DFT results

## rhombohedral Mg4RhPd2Ag (R-3m, No. 166), neutral Mg-on-Ag antisite, supercell size: 32 atoms, reference: pure elements
PET-MAD-S 1.6 (machine-learned potential) results
formation energy: 0.43 eV